Simulation summary

MgZr<sub>4</sub>Rh<sub>5</sub> intermetallic (No. 123), (101) surface, 12.7 Å film | SevenNet-0 (machine-learned potential) | surface energy: 1.75 J/m2
Mg<sub>5</sub>Pd<sub>4</sub>In<sub>4</sub> intermetallic (No. 87), (101) surface, 9.9 Å film | DFT (r2SCAN) | surface energy: 0.97 J/m2
zirconium sulfide Zr<sub>2</sub>S<sub>3</sub> (No. 12), (010) surface, 16.1 Å film | BEEF-vdW (remark: doubtful: it includes the strain energy of another functional's geometry) | surface energy: 0.69 J/m2
Li2CdSiS4 (I-4), (100) surface, 8.4 Å film | DFT (PBEsol) | surface energy: 0.57 J/m2
Mg5In2Sn2 (C2/m), (001) surface, 18.5 Å film | SOGGA (remark: doubtful: it includes the strain energy of another functional's geometry) | surface energy: 0.70 J/m2
Zr2TaRh (P4/mmm), (110) surface, 4.6 Å film | hybrid DFT (HSE06) (remark: doubtful: it includes the strain energy of another functional's geometry) | surface energy: 1.76 J/m2
Rh<sub>2</sub>Co<sub>3</sub>Ni intermetallic (No. 156), (11-20) surface, 6.4 Å film | vdW-DF-cx (remark: doubtful: it includes the strain energy of another functional's geometry) | surface energy: 3.08 J/m2
LiO<sub>3</sub> (lithium ozonide) (No. 44), (010) surface, 9.9 Å film | hybrid DFT (HSE06) (remark: doubtful: it includes the strain energy of another functional's geometry) | surface energy: 0.42 J/m2
Ti2NbSb (P4/mmm), (110) surface, 12.2 Å film | r2SCAN+SOC | surface energy: 1.43 J/m2
ordered NiGe<sub>0.5</sub>Si<sub>0.5</sub> (001) (No. 11), 17.0 Å film | DFT (r2SCAN) | surface energy: 1.54 J/m2
Pd6NiAl2 (Fmmm), (010) surface, 10.3 Å film | PET-OMat-S (machine-learned potential) | surface energy: 1.27 J/m2
orthorhombic Cr1 In2 O8 Te1 (010) (Cmmm), slab thickness = 6.9 Å | MACE-MPA-0 (machine-learned potential) | surface energy: 0.40 J/m2
Ta8Nb (I4/mmm), (110) surface, 20.9 Å film | MACE-MPA-0 (machine-learned potential) | surface energy: 2.24 J/m2
PdAu<sub>2</sub>In<sub>6</sub> intermetallic (No. 71), (001) surface, 13.7 Å film | PET-MAD-S 1.6 (machine-learned potential) | surface energy: 0.72 J/m2
Fe<sub>4</sub>CoPd<sub>2</sub>Ni intermetallic (No. 99), (110) surface, 3.7 Å film | DFT (PBEsol) | surface energy: 2.31 J/m2
potassium copper cobalt hydride K<sub>2</sub>CuCoH<sub>6</sub> (No. 164), (11-20) surface, 5.6 Å film | DFT (PBEsol) | surface energy: 0.35 J/m2
SrPtGe3 (I4mm), (100) surface, 9.0 Å film | PET-OMat-S (machine-learned potential) | surface energy: 0.67 J/m2
ThIrBi (F-43m), (110) surface, 12.0 Å film | PET-MAD-S 1.6+D3(BJ) (machine-learned potential) | surface energy: 1.32 J/m2
FeNi<sub>5</sub> intermetallic (No. 47), (110) surface, 6.0 Å film | PET-OMat-S (machine-learned potential) | surface energy: 2.06 J/m2
MgY<sub>2</sub> intermetallic (No. 63), (001) surface, 8.1 Å film | r2SCAN+D3(BJ)-ATM | surface energy: 1.14 J/m2
GeO2 (Pnma), (100) surface, 4.8 Å film | revTPSS (remark: doubtful: it includes the strain energy of another functional's geometry) | surface energy: 0.78 J/m2
Y5SiSe5 (C2/m), (100) surface, 6.1 Å film | DFT (r2SCAN) | surface energy: 1.31 J/m2
V<sub>2</sub>Ru intermetallic (No. 63), (001) surface, 10.5 Å film | DFT (r2SCAN) | surface energy: 2.95 J/m2
antipolar orthorhombic hafnium oxide (010), 15.0 Å film | DFT (PBEsol) | surface energy: 1.92 J/m2
uranium lanthanum oxide ULa<sub>2</sub>O<sub>6</sub> (No. 164), (11-20) surface, 3.9 Å film | r2SCAN+rVV10 | surface energy: 0.90 J/m2
HfTa<sub>5</sub>W<sub>6</sub> intermetallic (No. 71), (001) surface, 20.5 Å film | HISS (remark: doubtful: it includes the strain energy of another functional's geometry) | surface energy: 3.38 J/m2
Sc<sub>6</sub>Ge<sub>2</sub>PTe<sub>3</sub> (010) (No. 12), 11.8 Å film | BEEF-vdW (remark: doubtful: it includes the strain energy of another functional's geometry) | surface energy: 1.14 J/m2
CaAg<sub>2</sub>Ga intermetallic (No. 62), (100) surface, 11.6 Å film | r2SCAN+rVV10 (remark: doubtful: it includes the strain energy of another functional's geometry) | surface energy: 1.11 J/m2
Mn<sub>2</sub>Fe<sub>2</sub>Co intermetallic (No. 69), (010) surface, 3.9 Å film | PET-OMat-S (machine-learned potential) | surface energy: 2.39 J/m2
barium copper oxide Ba<sub>2</sub>CuO<sub>4</sub> (No. 139), (001) surface, 6.4 Å film | mBEEF (remark: doubtful: it includes the strain energy of another functional's geometry) | surface energy: 0.33 J/m2
magnesium vanadium gallium carbide MgV<sub>4</sub>GaC<sub>2</sub> (No. 187), (11-20) surface, 4.4 Å film | DFT (r2SCAN) | surface energy: 2.46 J/m2
Mg<sub>4</sub>YCu<sub>2</sub> intermetallic (No. 166), (10-11) surface, 4.1 Å film | SevenNet-0 (machine-learned potential) | surface energy: 0.85 J/m2